r2SCAN predicts that ZrRh4Zn2Al [P4/mmm] has a reflectance (450 nm) of 50 %, a reflectance (550 nm) of 53 %, a reflectance (633 nm) of 48 % and a reflectance (650 nm) of 48 %.
r2SCAN gives monoclinic Ca2HfZrP4 [P2/m, #10] a reflectance (450 nm) of 28 %, a reflectance (550 nm) of 46 %, a reflectance (633 nm) of 45 % and a reflectance (650 nm) of 45 %.
r2SCAN gives orthorhombic La2PdGe3 [Pmm2, #25] a reflectance (450 nm) of 47 %, a reflectance (550 nm) of 50 %, a reflectance (633 nm) of 50 % and a reflectance (650 nm) of 50 %.
r2SCAN gives hexagonal Hf3C2As [P63/mmc, #194] a reflectance (450 nm) of 43 %, a reflectance (550 nm) of 58 %, a reflectance (633 nm) of 49 % and a reflectance (650 nm) of 48 %.
r2SCAN gives orthorhombic Sr3Ag2Zn9 [Immm, #71] a reflectance (450 nm) of 64 %, a reflectance (550 nm) of 65 %, a reflectance (633 nm) of 72 % and a reflectance (650 nm) of 73 %.
r2SCAN+rVV10 predicts that Cu6TiNbTe8 [P-4m2] has a reflectance (450 nm) of 34 %, a reflectance (550 nm) of 44 %, a reflectance (633 nm) of 40 % and a reflectance (650 nm) of 39 %.
r2SCAN+rVV10 gives monoclinic AlTeSe4 [P2/m, #10] a reflectance (450 nm) of 40 %, a reflectance (550 nm) of 38 %, a reflectance (633 nm) of 36 % and a reflectance (650 nm) of 35 %.
r2SCAN gives hexagonal LaFe3Si2 [P63/mmc, #194] a reflectance (450 nm) of 48 %, a reflectance (550 nm) of 51 %, a reflectance (633 nm) of 54 % and a reflectance (650 nm) of 54 %.
r2SCAN gives ScPt2Ga [Cmcm] a reflectance (450 nm) of 46 %, a reflectance (550 nm) of 51 %, a reflectance (633 nm) of 52 % and a reflectance (650 nm) of 53 %.
r2SCAN predicts that tetragonal HfTiGa2 [P4/mmm, #123] has a reflectance (450 nm) of 46 %, a reflectance (550 nm) of 46 %, a reflectance (633 nm) of 50 % and a reflectance (650 nm) of 50 %.
r2SCAN gives tetragonal ScHfZr [I4mm, #107] a reflectance (450 nm) of 50 %, a reflectance (550 nm) of 49 %, a reflectance (633 nm) of 54 % and a reflectance (650 nm) of 55 %.
r2SCAN predicts that orthorhombic Ni2SnBi [Pmmn, #59] has a reflectance (450 nm) of 54 %, a reflectance (550 nm) of 51 %, a reflectance (633 nm) of 58 % and a reflectance (650 nm) of 59 %.
r2SCAN predicts that TiNbCu2Ge4 [P4mm] has a reflectance (450 nm) of 53 %, a reflectance (550 nm) of 55 %, a reflectance (633 nm) of 57 % and a reflectance (650 nm) of 58 %.
r2SCAN gives hexagonal Ca3CuGa3Ge2 [P-62m, #189] a reflectance (450 nm) of 56 %, a reflectance (550 nm) of 64 %, a reflectance (633 nm) of 60 % and a reflectance (650 nm) of 57 %.
r2SCAN predicts that BaPt2ZnIn [I-4m2] has a reflectance (450 nm) of 46 %, a reflectance (550 nm) of 43 %, a reflectance (633 nm) of 54 % and a reflectance (650 nm) of 56 %.
r2SCAN predicts that Nb2AuIn [I4/mmm] has a reflectance (450 nm) of 55 %, a reflectance (550 nm) of 53 %, a reflectance (633 nm) of 51 % and a reflectance (650 nm) of 51 %.
r2SCAN predicts that tetragonal Ba2In5Ga3 [P-4m2, #115] has a reflectance (450 nm) of 64 %, a reflectance (550 nm) of 59 %, a reflectance (633 nm) of 58 % and a reflectance (650 nm) of 59 %.
r2SCAN predicts that orthorhombic Nb2C [Pbcn, #60] has a reflectance (450 nm) of 51 %, a reflectance (550 nm) of 51 %, a reflectance (633 nm) of 52 % and a reflectance (650 nm) of 53 %.
r2SCAN predicts that hexagonal Fe6Ge2B [P-62m, #189] has a reflectance (450 nm) of 53 %, a reflectance (550 nm) of 59 %, a reflectance (633 nm) of 60 % and a reflectance (650 nm) of 60 %.
r2SCAN+rVV10 predicts that Sc2ZrTe4 [C2/m] has a reflectance (450 nm) of 36 %, a reflectance (550 nm) of 32 %, a reflectance (633 nm) of 32 % and a reflectance (650 nm) of 32 %.
r2SCAN predicts that Mg2Ag2Ga [Cmc21] has a reflectance (450 nm) of 74 %, a reflectance (550 nm) of 71 %, a reflectance (633 nm) of 75 % and a reflectance (650 nm) of 76 %.
r2SCAN gives WNiPd [Cmcm] a reflectance (450 nm) of 58 %, a reflectance (550 nm) of 58 %, a reflectance (633 nm) of 58 % and a reflectance (650 nm) of 58 %.
r2SCAN gives tetragonal Sc5Mg2Rh2Ag [P4/mbm, #127] a reflectance (450 nm) of 47 %, a reflectance (550 nm) of 51 %, a reflectance (633 nm) of 55 % and a reflectance (650 nm) of 56 %.
r2SCAN predicts that rhombohedral CaAg2Au4Ge [R-3m, #166] has a reflectance (450 nm) of 71 %, a reflectance (550 nm) of 67 %, a reflectance (633 nm) of 71 % and a reflectance (650 nm) of 72 %.
r2SCAN gives LaCu4Ag [F-43m] a reflectance (450 nm) of 47 %, a reflectance (550 nm) of 57 %, a reflectance (633 nm) of 57 % and a reflectance (650 nm) of 57 %.
r2SCAN gives hexagonal Sr2Ga3Si [P-6m2, #187] a reflectance (450 nm) of 49 %, a reflectance (550 nm) of 35 %, a reflectance (633 nm) of 34 % and a reflectance (650 nm) of 33 %.
r2SCAN gives DyAsSe [Pnma] a reflectance (450 nm) of 33 %, a reflectance (550 nm) of 44 %, a reflectance (633 nm) of 48 % and a reflectance (650 nm) of 48 %.
r2SCAN gives tetragonal Fe7SnN2 [P4/mmm, #123] a reflectance (450 nm) of 52 %, a reflectance (550 nm) of 56 %, a reflectance (633 nm) of 55 % and a reflectance (650 nm) of 55 %.
r2SCAN gives tetragonal Sc3Ir2Au [P4/mmm, #123] a reflectance (450 nm) of 33 %, a reflectance (550 nm) of 46 %, a reflectance (633 nm) of 59 % and a reflectance (650 nm) of 61 %.
r2SCAN predicts that orthorhombic Co2ZnIn [Pmmm, #47] has a reflectance (450 nm) of 44 %, a reflectance (550 nm) of 44 %, a reflectance (633 nm) of 39 % and a reflectance (650 nm) of 38 %.
r2SCAN gives orthorhombic CaPd2Au10 [Fmmm, #69] a reflectance (450 nm) of 51 %, a reflectance (550 nm) of 56 %, a reflectance (633 nm) of 60 % and a reflectance (650 nm) of 61 %.
r2SCAN+rVV10 predicts that Sr6Si2ON [Fm-3m] has a reflectance (450 nm) of 31 %, a reflectance (550 nm) of 28 %, a reflectance (633 nm) of 24 % and a reflectance (650 nm) of 23 %.